- silicon mononitride (space group Pbca), neutral silicon vacancy (V_Si), Si-rich chemical potentials: r2SCAN formation energy 7.40 eV
- MgLaBaAsO6 (space group P42/mmc), neutral oxygen vacancy (V_O), O-rich chemical potentials: r2SCAN formation energy 4.37 eV
- Pd2ThS4 (palladium thorium sulfide) (space group I41/a), neutral sulfur vacancy (V_S), S-rich chemical potentials: r²SCAN+rVV10 formation energy 2.81 eV
- Cs2Pd3Se4 (space group Fmmm), neutral Se vacancy, Se-rich: r2SCAN formation energy 2.38 eV
- CaIrO3-type magnesium metasilicate, neutral oxygen vacancy (V_O), O-rich chemical potentials: r2SCAN formation energy 6.72 eV
- SrLa3Al4O12 (strontium lanthanum aluminum oxide) (space group P4/mmm), neutral oxygen vacancy (V_O), O-rich chemical potentials: r2SCAN formation energy 0.28 eV
- Al2TeO6 (space group P42/mnm), neutral O vacancy, O-rich: r2SCAN formation energy 3.49 eV
- SnPbCa2Si2O10 (space group P-1), neutral oxygen vacancy (V_O), O-rich chemical potentials: B3LYP formation energy 1.86 eV
- Be2SbI (space group I-42d), neutral beryllium vacancy (V_Be), Be-rich chemical potentials: r2SCAN formation energy 0.29 eV
- intermetallic CaAgBi2 (space group P4/nmm), neutral silver vacancy (V_Ag), Ag-rich chemical potentials: r²SCAN+rVV10 formation energy 0.49 eV
- CdBeCa3As2S2 (space group R-3m), neutral sulfur vacancy (V_S), S-rich chemical potentials: r²SCAN+rVV10 formation energy 5.39 eV
- Ga2Al4O9 (gallium aluminum oxide) (space group C2/m), neutral oxygen vacancy (V_O), O-rich chemical potentials: r2SCAN formation energy 4.45 eV
- Ta2FeCu3Cs6Se4S8 (space group Fddd), neutral copper vacancy (V_Cu), Cu-rich chemical potentials: r2SCAN formation energy 1.59 eV
- NiRu3Sb8 (nickel ruthenium antimonide) (space group P2/m), neutral nickel vacancy (V_Ni), Ni-rich chemical potentials: r2SCAN formation energy 1.72 eV
- Ca14Ti13H2O39 (space group Pm), neutral Ti vacancy, Ti-rich: r²SCAN+U formation energy 2.19 eV
- Cr2GeN (space group Cmcm), neutral nitrogen vacancy (V_N), N-rich chemical potentials: r2SCAN formation energy 2.18 eV
- intermetallic Rh3CuGa2 (space group P-3m1), neutral copper vacancy (V_Cu), Cu-rich chemical potentials: r2SCAN formation energy 1.10 eV
- Rb13Ag2P5 (rubidium silver phosphide) (space group P-3m1), neutral silver vacancy (V_Ag), Ag-rich chemical potentials: r²SCAN+rVV10 formation energy 1.43 eV
- Si2AsH4 (space group R-3), neutral silicon vacancy (V_Si), Si-rich chemical potentials: r2SCAN formation energy 0.18 eV
- CsTaTeO6 (space group Imma), neutral O vacancy, O-rich: r2SCAN formation energy 2.60 eV
- CuCd2InSe4 (copper cadmium indium selenide) (space group I-42m), neutral cadmium vacancy (V_Cd), Cd-rich chemical potentials: r²SCAN+rVV10 formation energy 2.12 eV
- Tl2CuVTe4 (thallium copper vanadium telluride) (space group Fddd), neutral copper vacancy (Vac_Cu), Cu-rich chemical potentials: r²SCAN+rVV10 formation energy 1.00 eV
- ZnNiSnO4 (zinc nickel tin oxide) (space group Imma), neutral tin vacancy (V_Sn), Sn-rich chemical potentials: r²SCAN+U formation energy 9.31 eV
- Mn4MoN5 (manganese molybdenum nitride) (space group I4/m), neutral nitrogen vacancy (V_N), N-rich chemical potentials: r2SCAN formation energy 0.55 eV